Computed values

When a (100) slab of orthorhombic AuBa (Pnma) (16.5 Å thin film) is calculated with rMS-RPBEl (remark: doubtful: it includes the strain energy of another functional's geometry), the specific surface energy is 0.47 J m-2.
We ran r2SCAN+D3(BJ) on a (110) slab of cubic RhNaRb$_{2}$F$_{6}$ (Fm-3m) (6.0 Å thin film) and found that its specific surface energy is 0.63 J m-2.
We ran PBEsol on a (110) slab of tetragonal PdCoZr$_{4}$ (P4/mcc) (9.1 Å thin film) and found that its specific surface energy is 1.74 J m-2.
When a (101) slab of tetragonal Zn$_{5}$Hf$_{4}$Ca (P4/mmm) (13.0 Å thin film) is calculated with r2SCAN-L (remark: doubtful: it includes the strain energy of another functional's geometry), the specific surface energy is 1.69 J m-2.
When a (11-20) slab of hexagonal Y$_{4}$SnC$_{2}$Bi (P-6m2) (9.0 Å thin film) is calculated with HISS (remark: doubtful: it includes the strain energy of another functional's geometry), the specific surface energy is 1.22 J m-2.
We ran optB86b-vdW on a (100) slab of orthorhombic ScGe$_{2}$ (Cmcm) (3.9 Å thin film) (remark: doubtful: it includes the strain energy of another functional's geometry) and found that its specific surface energy is 1.55 J m-2.
We ran HSE06 on the (100) surface of Mg3ZnGa4 (Immm) (7.5 Å film) (remark: doubtful: it includes the strain energy of another functional's geometry) and found that its specific surface energy is 0.65 J m-2.
When the (110) surface of MgY2Sc (P4/mmm) (9.9 Å film) is calculated with LDA (remark: doubtful: it includes the strain energy of another functional's geometry), the specific surface energy is 1.04 J m-2.
We ran LDA on the (0001) surface of Bi2Se3 (R-3c) (13.0 Å film) (remark: doubtful: it includes the strain energy of another functional's geometry) and found that its specific surface energy is 0.42 J m-2.
When a (111) slab of cubic In$_{8}$Ag$_{3}$Au (Pm-3m) (7.6 Å thin film) is calculated with PBEsol, the specific surface energy is 0.62 J m-2.
We ran rev-vdW-DF2 on a (10-10) slab of hexagonal Rh$_{3}$La$_{2}$Ge (P6$_{3}$/mmc) (9.7 Å thin film) (remark: doubtful: it includes the strain energy of another functional's geometry) and found that its specific surface energy is 1.42 J m-2.
We ran PBEsol on a (001) slab of tetragonal Rh$_{2}$W (I4$_{1}$/amd) (17.2 Å thin film) and found that its specific surface energy is 3.46 J m-2.
When a (010) slab of orthorhombic Mg$_{2}$SrO$_{3}$ (Immm) (8.3 Å thin film) is calculated with r2SCAN, the specific surface energy is 1.08 J m-2.
When a (11-20) slab of rhombohedral NaHS (R3m) (19.9 Å thin film) is calculated with PET-MAD-S 1.6 (machine-learned potential), the specific surface energy is 0.29 J m-2.
When a (11-20) slab of trigonal Al$_{3}$InN$_{2}$As$_{2}$ (P3m1) (3.6 Å thin film) is calculated with PET-OMat-S (machine-learned potential), the specific surface energy is 0.31 J m-2.
When a (10-10) slab of hexagonal MoTaSi (P-62m) (17.9 Å thin film) is calculated with rev-vdW-DF2 (remark: doubtful: it includes the strain energy of another functional's geometry), the specific surface energy is 3.02 J m-2.